| formula | symmetry | method | d_min(I–first shell) [angstrom] | maximum first-shell I–neighbour separation r_max [angstrom] |
|---|---|---|---|---|
| KSbI4 | C2/m | HSE06+D3 | 2.995 | 3.061 |